First-principles data

With DFT-HSE06, we obtain for tetragonal HgZn2SSe2 (100) (space group I-4m2, #119) (film 8.0 angstroms in thickness) a computed band gap of 1.9 eV.